Calculated properties

[GGA-PBEsol] Ti₆NbAl₅ in No. 10, P = 16 GPa: electronic density of states near the Fermi level (within about 0.4 eV) = 0.741 states/eV per atom
[HSE06 hybrid DFT] Zn₃CuO in No. 221: theoretical electronic band gap = 0.00 eV
[GGA-PBEsol] SrInGaO₄ in No. 74: harmonic average of the effective mass of holes over crystal directions = 2.308 m0
[GGA-PBEsol] GaHfZr₂N₄ in No. 10: electronic density of states near the Fermi level (within about 0.2 eV) = 0.308 states/eV per atom, VRH shear modulus G = 123.8 GPa, polycrystalline Young's modulus (Hill) = 318.1 GPa, VRH Poisson's ratio = 0.285, longitudinal sound velocity vl (polycrystalline) = 6.769 km/s, aggregate shear-wave velocity VS = 3.711 km/s
[PET-OMat-S (machine-learned potential)] Zr₄CoSi₄ in No. 12: volume per atom = 16.7 Å3/atom
[HSE06 hybrid DFT] UCdO4 in Cmmm, +2.4% uniaxial strain along [001]: theoretical electronic band gap = 3.74 eV
[r2SCAN+D3(BJ)] Te3Se4 in C2/m: heat of formation = 0.09 eV/atom
[r2SCAN meta-GGA] PrMgPO in No. 166: max. atomic spin moment ms = 1.853 Bohr magnetons
[r2SCAN meta-GGA] Pd₂NiSn in No. 123: lowest ω_opt(Γ) (< 0 if imaginary) = 107.6 cm-1
[r2SCAN+D3(BJ)] PNO₂F₆ in No. 12 (remark: doubtful): harmonic average of the effective mass of holes over crystal directions = 8.954 m0
[HSE06+D3(BJ)] ZnHg₃P₈ in No. 12, (100) plane strained biaxially by +1.5% (remark: doubtful: a label or description may not fit the structure that was computed): electronic density of states near the Fermi level (within about 0.4 eV) = 0.126 states/eV per atom
[SCAN0] Ag₂CdSnTeS₂Se in No. 8, ε = +2.4% along [010], all other strain components zero: theoretical electronic band gap = 1.56 eV
[SOGGA] BaLaPt in P4/nmm: heat of formation = -0.63 eV/atom
[r2SCAN+rVV10] NiFe₃O₆ in No. 65 (remark: not the ground state): volume per atom = 9.3 Å3/atom
[r2SCAN meta-GGA] Ba2NiP2 in I4/mmm, at 1 GPa: magnetic moment per atom = 0.39 μB per atom
[r2SCAN meta-GGA] CaIn2BaCl6 in R3, on the lattice of CaIn2PbCl6: theoretical Eg^dir = 3.906 eV
[DFT-LDA] CH₇N₇O₄ in No. 7, (001) plane strained biaxially by +1.2%: theoretical electronic band gap = 2.14 eV
[DFT-LDA] Mo₂Co₃Al in No. 194: electronic density of states near the Fermi level (within about 0.4 eV) = 1.366 states/eV per atom
[PET-OMat-S (machine-learned potential)] Ga₄Sb₃PS₄ in No. 8 (remark: doubtful: it relaxed to a cell whose proportions differ from the given one's by over 8%): volume per atom = 26.2 Å3/atom
[PET-OMat-S (machine-learned potential)] Fe₄Ir₂GaGe in No. 115: heat of formation = -0.16 eV/atom
[DFT-LDA] Lu₃Ru₂Zn₄ in No. 12 (remark: doubtful: it includes the strain energy of another functional's geometry): heat of formation = -0.31 eV/atom
[HSE06 hybrid DFT] AuAlGeSe4 in I-4: conduction-band effective mass = 0.17 m0
[GGA-PBEsol] HoNi₃B₂ in No. 191 (remark: not the ground state; doubtful): electronic density of states near the Fermi level (within about 0.2 eV) = 1.364 states/eV per atom
[HSE06 hybrid DFT] La₂NiSb in No. 62, uniaxial strain ε = +2% along [001]: theoretical electronic band gap = 0.00 eV
[MEAM (force field)] Cu3Au-type VPt₃: VRH shear modulus G = 82.46 GPa, polycrystalline Young's modulus (Hill) = 225.6 GPa, elastic tensor component C11 = 359.2 GPa, elastic tensor component C12 = 246.2 GPa, elastic tensor component C44 = 106.3 GPa, VRH Poisson's ratio = 0.368
[DFT-LDA] PdNi6Au2In3 in P3m1: electronic density of states near the Fermi level (within about 0.4 eV) = 0.874 states/eV per atom
[r2SCAN meta-GGA] Nb2Ti3N5 in P-6m2, on the lattice of Nb2Mo3N5: magnetic moment per atom = 0.29 μB per atom
[GGA-PBEsol] BaAg₂SiS₃Se in No. 1: heat of formation = -0.88 eV/atom
[r2SCAN meta-GGA] TiInCl₆ in No. 148: elastic tensor component C33 = 65.88 GPa, elastic tensor component C44 = 28.58 GPa, VRH Poisson's ratio = 0.199, longitudinal sound velocity vl (polycrystalline) = 4.191 km/s, aggregate shear-wave velocity VS = 2.569 km/s, Debye temperature ΘD from the average sound velocity = 293.6 K
[GGA-PBEsol] Ta₄WC₄ in No. 87: electronic density of states near the Fermi level (within about 0.2 eV) = 0.247 states/eV per atom
[HSE06+D3] C₄H₈N₂O₂S in No. 2: theoretical electronic band gap = 3.56 eV
[r2SCAN meta-GGA] Zr₂MnCu in No. 71, (001) plane strained biaxially by -3%: lattice constant a = 6.207 Å, b lattice parameter = 6.254 Å, lattice parameter c = 13.34 Å, crystal density = 7.723 g/cm^3, average nearest-neighbor distance = 2.729 Å, distance from copper to the closest atom in its first coordination shell = 2.762 Å